* YGa2 [P6/mmm], -1.5% biaxial strain in the (11-20) plane: DFT (LDA) (remark: doubtful: the average over energy may be far from the value at the Fermi level itself, and can even change the other way) density of electronic states g(E) within roughly 0.2 eV on either side of the Fermi level 0.417 states/eV per atom
* Ag [Fm-3m]: SCC-DFTB (tight binding) density of electronic states g(E) within roughly 0.2 eV on either side of the Fermi level 0.338 states/eV per atom, Fermi velocity averaged over the Fermi surface 11.65 10⁵ m/s
* cadmium telluride [P63/mmc, no. 194]: DFT (LDA) density of electronic states g(E) within roughly 0.2 eV on either side of the Fermi level 0.225 states/eV per atom, Fermi velocity averaged over the Fermi surface 5.039 10⁵ m/s
* B11 ZrAg [P4/nmm, no. 129], at a pressure of 3 GPa: DFT (LDA) density of electronic states g(E) within roughly 0.2 eV on either side of the Fermi level 0.549 states/eV per atom, Fermi velocity averaged over the Fermi surface 5.084 10⁵ m/s
* NbAlN2 [P3m1]: DFT (PBE) density of electronic states g(E) within roughly 0.2 eV on either side of the Fermi level 0.453 states/eV per atom, Fermi velocity averaged over the Fermi surface 3.009 10⁵ m/s
* B32 lithium aluminide, +3% uniaxial deformation along [111], cell otherwise fixed: PBE+D4 density of electronic states g(E) within roughly 0.2 eV on either side of the Fermi level 0.176 states/eV per atom, Fermi velocity averaged over the Fermi surface 5.748 10⁵ m/s, energy difference ΔE with respect to the unstrained lattice 4.949 meV/atom, tension-positive uniaxial stress 3.423 GPa
* vanadium trialuminide [I4/mmm, no. 139], using the TaAl3 cell parameters: DFT (r2SCAN) density of electronic states g(E) within roughly 0.2 eV on either side of the Fermi level 0.175 states/eV per atom, Fermi velocity averaged over the Fermi surface 2.188 10⁵ m/s
* magnesium plumbide [Fm-3m, no. 225]: WC density of electronic states g(E) within roughly 0.2 eV on either side of the Fermi level 0.092 states/eV per atom